| formula | space group | system | theory | remark | result |
|---|---|---|---|---|---|
| WSeTe | P-3m1 | sheet, 1 ML | PBE+D3(BJ) | doubtful | ionization potential 5.25 eV |
| ordered GaSb0.25P0.75 | P-43m | - | PET-MAD-S 1.6 (machine-learned potential) | - | volume 22.2 Å³/atom |
| ordered In0.5Ga0.5N(010) slab | R-3m | 7.9-Å-thick slab | DFT-PBEsol | - | work function 4.45 eV |
| CdZnAsPS6 | P1 | - | DFT-HSE06 | - | calculated band gap 2.84 eV |
| In2O3 | R3m | neutral O vacancy (site 3 of 3), 35-atom cell, O-rich | PBEsol+D3 | - | formation energy 3.36 eV |
| cupric oxide(101) slab | P42/mmc | 7.5-Å-thick slab | DFT-PBEsol | - | surface energy 0.77 J/m2 |
| ordered InSe0.75S0.25 | P3m1 | Se_{S}^{0}, 32 atoms per supercell | PBE+D3(BJ) | - | mean outward shift of the defect site's first shell of neighbours 0.038 Å; largest shift of a host atom 0.041 Å |
| WTe2 | Pmn21 | I substituting for Te (site 3 of 4), 1 in 16 | PBE+D3(BJ) | - | substitution energy 0.29 eV |
| YFeNiPt3 | P-6m2 | - | DFT-r2SCAN | - | magnetic moment 0.63 μB/atom |
| YAg2 | I4/mmm | (100) surface, 9.1 Å film | PBE+SOC | - | density of states within about 0.2 eV of the Fermi level 0.592 states/eV per atom |
| InGaAlP3 | P3m1 | (11-20) surface, 8.0 Å film | WC | - | ionization potential 5.49 eV |
| ordered W0.5Mo0.5Si2 | Cmmm | - | DFT-PBEsol | - | density of states within about 0.2 eV of the Fermi level 0.085 states/eV per atom; shear modulus (Hill average) 195.3 GPa; Young's modulus (Hill average) 455.2 GPa; Poisson's ratio (Hill average) 0.165; longitudinal speed of sound in a polycrystal 7.735 km/s; transverse speed of sound in a polycrystal 4.899 km/s |
| TaWS2Se2 | P3m1 | As_{S} (next to 3 Ta), 1 out of 8 | MACE-MPA-0 (machine-learned potential) | doubtful: it includes the strain energy of another functional's geometry | substitution energy 1.65 eV |
| GeBi2Te4 | - | sheet | DFT-r2SCAN | doubtful | ionization potential 4.76 eV |
| NaLuO2(001) slab | I41/amd | 10.1-Å-thick slab | DFT-PBE | - | mean distance to the nearest neighbour 2.192 Å; distance between the film's outermost nuclei 8.106 Å; shortest distance between two atoms 2.081 Å |
| Zn2PBr | R3m | sheet, 4 layers thick | BLYP+D3 | - | cleavage energy 0.49 J/m2 |